amorphous InGaZnO4 of low density (5.53 g/cm³), Zn atom (bonded to 5 O at 1.93 to 2.26 Å), defect-free, quenched sample 5 by LAK on r2SCAN geometries (remark: such values missed their lab check; a learned potential made the glass) -> QCC C_Q for Zn-67 25.2 MHz